First-principles data

| compound | space group | case | method | remark | energy of substitution [eV] |
|---|---|---|---|---|---|
| 2H-BaNiO3 | P63/mmc | Au substituting for Ni, 1 in 6 | r²SCAN | - | 4.3 |
| Au5Ag | P-6m2 | Pt substituting for Ag, 1 in 4 | rev-vdW-DF2 | doubtful: it includes the strain energy of another functional's geometry | 0.2 |
| 15R-SiC | R3m | Zn substituting for Si (site 3 of 5), 1 in 35 | r2SCAN+D4 | - | 4.7 |
| 2H-WTe2 | - | substitutional As impurity at the W site (As_{W}), substitution level 1/8 | r²SCAN | doubtful: it includes the strain energy of another functional's geometry | 2.4 |
| hexagonal Ge3 Ni5 | P63/mcm, #193 | substitutional Sb impurity at the Ge site (Sb_{Ge}), substitution level 1/12 | r2SCAN+SOC | doubtful: it includes the strain energy of another functional's geometry | 1.0 |
| L10 AuCu | P4/mmm | Sb substituting for Cu, 1 in 16 | r2SCAN+SOC | - | 1.1 |
| monoclinic fergusonite LuNbO4 | - | substitutional Se impurity at the O site (Se_{O}) (3-fold site), substitution level 1/16 | r²SCAN | - | 5.7 |
| tetragonal Pt5 Sb1 Zr1 | P4/mmm, #123 | substitutional Ta impurity at the Zr site (Ta_{Zr}), substitution level 1/4 | r²SCAN | - | 1.7 |
| orthorhombic Ba3 Ge2 Si2 | Immm, #71 | substitutional Al impurity at the Si site (Al_{Si}), substitution level 1/10 | HSE | doubtful: it includes the strain energy of another functional's geometry | -0.3 |
| lonsdaleite Ge | - | Ru substitutional (Ru_{Ge}), substitution level 1/48 | WC | doubtful: it includes the strain energy of another functional's geometry | 1.5 |
| Mg2Sn2GeO8 | C2/m | Ga substituting for Sn, 1 in 4 | MACE-MPA-0 (machine-learned potential) | - | 0.4 |
| 4Hc-TaSe2 | P63mc | Cd substituting for Ta (site 1 of 2), 1 in 12 | HSE06+D3(BJ) | doubtful: it includes the strain energy of another functional's geometry | 3.4 |
| monoclinic Cu2 Ga2 Se1 Te3 | C2, #5 | substitutional Hg impurity at the Ga site (Hg_{Ga}), substitution level 1/8 | MS-B86bl | doubtful: it includes the strain energy of another functional's geometry | 0.7 |
| 2H-ScCuO2 | - | substitutional Na impurity at the Cu site (Na_{Cu}), substitution level 1/8 | GGA-PBEsol | - | -1.2 |
| orthorhombic La2 Mg1 Pt3 Sn4 | C222, #21 | substitutional Bi impurity at the Sn site (Bi_{Sn}) (site 3 of 3), substitution level 1/12 | BEEF-vdW | doubtful: it includes the strain energy of another functional's geometry | 0.3 |
| red lead (Pb3O4) | - | substitutional Pd impurity at the Pb site (Pd_{Pb}) (6-fold site), substitution level 1/12 | r²SCAN | doubtful: two programs disagree under PBEsol | 1.6 |
| trigonal Pt4 S3 Se7 Ti1 | P3m1, #156 | substitutional I impurity at the S site (I_{S}) (site 1 of 3), substitution level 1/9 | BEEF-vdW | doubtful: it includes the strain energy of another functional's geometry | 0.5 |
| cubic Ca2 Hg1 Sn1 | Fm-3m, #225 | substitutional Cd impurity at the Hg site (Cd_{Hg}), substitution level 1/8 | PET-OMAD-S (machine-learned potential) | - | 0.4 |
| TlKCl2 | P4/mmm | substitutional Rb impurity at the K site, 1 out of 8 | PBEsol+D3 | - | -0.1 |
| tetragonal At2 Cl2 Cs2 Sn1 | I4/mmm, #139 | substitutional F impurity at the Cl site (F_{Cl}), substitution level 1/10 | GGA-PBEsol | - | -1.4 |
| monoclinic Si4 Ti3 Zr2 | P21/c, #14 | substitutional Ge impurity at the Si site (Ge_{Si}) (next to 1 Si, 5 Ti and 3 Zr), substitution level 1/16 | HSE | - | 0.3 |
| laitakarite (Bi4Se3) | R-3m | Cd substituting for Bi (3-fold site), 1 in 16 | PET-OMAD-S+D3(BJ) (machine-learned potential) | - | 0.7 |
| rhombohedral Pb1 Se2 Sn1 | R-3m, #166 | substitutional Cl impurity at the Se site (Cl_{Se}) (next to 6 Pb), substitution level 1/16 | DFT-LDA | - | -0.4 |
| rhombohedral Ir1 Mg4 Rh3 | R-3m, #166 | substitutional Al impurity at the Mg site (Al_{Mg}) (next to 3 Ir and 5 Rh), substitution level 1/16 | HSE | - | -1.9 |
| WAl12 | Im-3 | Cu substituting for Al, 1 in 48 | PET-OMat-S (machine-learned potential) | - | 0.4 |
| hexagonal B2 Mn1 | P6/mmm, #191 | substitutional N impurity at the B site (N_{B}), substitution level 1/16 | GGA-PBEsol | - | 2.0 |
| monoclinic ordered PbS0.4Te0.6 | C2/m, #12 | substitutional Se impurity at the Te site (Se_{Te}) (site 1 of 2), substitution level 1/9 | r2SCAN+SOC | doubtful: it includes the strain energy of another functional's geometry | -0.3 |
| triclinic P2 S1 Sc6 Te3 | P-1, #2 | substitutional As impurity at the P site (As_{P}), substitution level 1/6 | DFT-LDA | doubtful: it includes the strain energy of another functional's geometry | 0.4 |
| fergusonite LaNbO4 | - | substitutional In impurity at the Nb site (In_{Nb}), substitution level 1/4 | PET-OMat-S (machine-learned potential) | doubtful | 8.2 |
| hexagonal As2 Ca1 Ga2 | P63/mmc, #194 | substitutional Hg impurity at the Ga site (Hg_{Ga}), substitution level 1/28 | r²SCAN | doubtful | 0.7 |
| tetragonal B1 Cu2 Rh4 Sc2 | I4/mmm, #139 | substitutional Ga impurity at the B site (Ga_{B}), substitution level 1/4 | r2SCAN+rVV10 | - | 2.1 |
| hexagonal PdTe | - | substitutional Na impurity at the Pd site (Na_{Pd}), substitution level 1/16 | optB88-vdW | doubtful: it includes the strain energy of another functional's geometry | -0.6 |